First-principles data

GGA-PBEsol run on HfZrCO (P3m1), on the lattice of HfZrCN finished: resistivity times mean free path, ρλ (in the basal plane) = 33.23 10⁻¹⁶ Ω m², resistivity times mean free path, ρλ (along c) = 12.56 10⁻¹⁶ Ω m²
r²SCAN run on RuIrCuPt (P4mm) finished: resistivity times mean free path, ρλ (in the basal plane) = 6.859 10⁻¹⁶ Ω m², resistivity times mean free path, ρλ (along c) = 12.09 10⁻¹⁶ Ω m², Poisson's ratio (Hill average) = 0.276, longitudinal speed of sound in a polycrystal = 5.223 km/s, transverse speed of sound in a polycrystal = 2.904 km/s, elastic Debye temperature = 402.6 K
LDA run on TiTaC2 (R-3m) finished: resistivity times mean free path, ρλ (in the basal plane) = 9.637 10⁻¹⁶ Ω m², resistivity times mean free path, ρλ (along c) = 9.216 10⁻¹⁶ Ω m²
r²SCAN run on TiNbCN (P3m1) finished: resistivity times mean free path, ρλ (in the basal plane) = 11.02 10⁻¹⁶ Ω m², resistivity times mean free path, ρλ (along c) = 17.67 10⁻¹⁶ Ω m²
r²SCAN run on TiMoC (P3m1) finished: resistivity times mean free path, ρλ (in the basal plane) = 36.30 10⁻¹⁶ Ω m², resistivity times mean free path, ρλ (along c) = 28.40 10⁻¹⁶ Ω m²
r²SCAN run on fcc copper, +3% uniaxial strain along [111], other dimensions held finished: resistivity times mean free path, ρλ (in the basal plane) = 6.701 10⁻¹⁶ Ω m², resistivity times mean free path, ρλ (along c) = 6.774 10⁻¹⁶ Ω m², energy relative to the unstrained cell = 7.695 meV/atom, uniaxial stress, positive in tension = 7.184 GPa
r²SCAN run on fcc aluminum, -1% uniaxial strain along [001] finished: resistivity times mean free path, ρλ (in the basal plane) = 5.329 10⁻¹⁶ Ω m², resistivity times mean free path, ρλ (along c) = 5.508 10⁻¹⁶ Ω m², energy relative to the unstrained cell = 0.860 meV/atom, uniaxial stress, positive in tension = -1.315 GPa
GGA-PBEsol run on alpha-calcium, -1.5% biaxial strain in the (001) plane finished: resistivity times mean free path, ρλ (in the basal plane) = 11.93 10⁻¹⁶ Ω m², resistivity times mean free path, ρλ (along c) = 12.47 10⁻¹⁶ Ω m², energy relative to the unstrained cell = 1.116 meV/atom, mean in-plane stress, positive in tension = -0.306 GPa
GGA-PBE run on B32 lithium aluminide, +2% biaxial strain in the (001) plane finished: resistivity times mean free path, ρλ (in the basal plane) = 29.87 10⁻¹⁶ Ω m², resistivity times mean free path, ρλ (along c) = 55.61 10⁻¹⁶ Ω m², energy relative to the unstrained cell = 1.917 meV/atom, mean in-plane stress, positive in tension = 1.079 GPa
GGA-PBEsol run on Ru3Pt (P-6m2), on the lattice of Ru3Cu finished: resistivity times mean free path, ρλ (in the basal plane) = 5.038 10⁻¹⁶ Ω m², resistivity times mean free path, ρλ (along c) = 10.31 10⁻¹⁶ Ω m²
GGA-PBEsol run on rock-salt NbC (Fm-3m), +1% biaxial strain in the (001) plane finished: resistivity times mean free path, ρλ (in the basal plane) = 7.190 10⁻¹⁶ Ω m², resistivity times mean free path, ρλ (along c) = 7.211 10⁻¹⁶ Ω m², energy relative to the unstrained cell = 5.433 meV/atom, mean in-plane stress, positive in tension = 7.595 GPa
GGA-PBEsol run on MoIr3 (P-6m2) finished: resistivity times mean free path, ρλ (in the basal plane) = 6.028 10⁻¹⁶ Ω m², resistivity times mean free path, ρλ (along c) = 8.536 10⁻¹⁶ Ω m²
GGA-PBEsol run on α-lanthanum dicarbide, -1.2% biaxial strain in the (001) plane finished: resistivity times mean free path, ρλ (in the basal plane) = 13.56 10⁻¹⁶ Ω m², resistivity times mean free path, ρλ (along c) = 9.756 10⁻¹⁶ Ω m², energy relative to the unstrained cell = 3.597 meV/atom, mean in-plane stress, positive in tension = -2.978 GPa
GGA-PBEsol run on LaCu2 (P6/mmm), +0.8% uniaxial strain along [0001] finished: resistivity times mean free path, ρλ (in the basal plane) = 9.653 10⁻¹⁶ Ω m², resistivity times mean free path, ρλ (along c) = 15.47 10⁻¹⁶ Ω m², energy relative to the unstrained cell = 0.313 meV/atom, uniaxial stress, positive in tension = 0.394 GPa
r²SCAN run on 4H hexagonal silver, -3% biaxial strain in the (0001) plane finished: resistivity times mean free path, ρλ (in the basal plane) = 8.081 10⁻¹⁶ Ω m², resistivity times mean free path, ρλ (along c) = 9.008 10⁻¹⁶ Ω m², mean in-plane stress, positive in tension = -7.426 GPa
GGA-PBEsol run on NbRuPtCu (P4mm), on the lattice of NbRuPtAl finished: resistivity times mean free path, ρλ (in the basal plane) = 6.331 10⁻¹⁶ Ω m², resistivity times mean free path, ρλ (along c) = 12.99 10⁻¹⁶ Ω m²
r²SCAN run on face-centered cubic palladium, +2.25% biaxial strain in the (001) plane, other dimensions held finished: resistivity times mean free path, ρλ (in the basal plane) = 4.584 10⁻¹⁶ Ω m², resistivity times mean free path, ρλ (along c) = 4.670 10⁻¹⁶ Ω m², energy relative to the unstrained cell = 17.07 meV/atom, mean in-plane stress, positive in tension = 7.431 GPa
GGA-PBEsol run on fluorite-type lanthanum dihydride, +1% biaxial strain in the (001) plane finished: resistivity times mean free path, ρλ (in the basal plane) = 17.18 10⁻¹⁶ Ω m², resistivity times mean free path, ρλ (along c) = 16.37 10⁻¹⁶ Ω m², energy relative to the unstrained cell = 0.791 meV/atom, mean in-plane stress, positive in tension = 0.858 GPa
GGA-PBEsol run on β′-CuZn, +1% biaxial strain in the (111) plane finished: resistivity times mean free path, ρλ (in the basal plane) = 7.065 10⁻¹⁶ Ω m², resistivity times mean free path, ρλ (along c) = 7.032 10⁻¹⁶ Ω m², energy relative to the unstrained cell = 1.930 meV/atom, mean in-plane stress, positive in tension = 2.659 GPa
r²SCAN run on B2 ScRu (Pm-3m), -1% biaxial strain in the (001) plane finished: resistivity times mean free path, ρλ (in the basal plane) = 6.520 10⁻¹⁶ Ω m², resistivity times mean free path, ρλ (along c) = 6.659 10⁻¹⁶ Ω m², energy relative to the unstrained cell = 2.725 meV/atom, mean in-plane stress, positive in tension = -2.798 GPa
GGA-PBEsol run on InCu (P4/nmm) finished: resistivity times mean free path, ρλ (in the basal plane) = 6.896 10⁻¹⁶ Ω m², resistivity times mean free path, ρλ (along c) = 6.952 10⁻¹⁶ Ω m²
r²SCAN run on RuCu2Al (P-3m1) finished: resistivity times mean free path, ρλ (in the basal plane) = 6.955 10⁻¹⁶ Ω m², resistivity times mean free path, ρλ (along c) = 10.53 10⁻¹⁶ Ω m², Poisson's ratio (Hill average) = 0.320, longitudinal speed of sound in a polycrystal = 5.798 km/s, transverse speed of sound in a polycrystal = 2.984 km/s, elastic Debye temperature = 424.6 K
LDA run on ordered Ti0.5Hf0.5C (P4/mmm) finished: resistivity times mean free path, ρλ (in the basal plane) = 25.46 10⁻¹⁶ Ω m², resistivity times mean free path, ρλ (along c) = 24.13 10⁻¹⁶ Ω m²
r²SCAN run on hcp yttrium finished: resistivity times mean free path, ρλ (in the basal plane) = 16.36 10⁻¹⁶ Ω m², resistivity times mean free path, ρλ (along c) = 6.384 10⁻¹⁶ Ω m²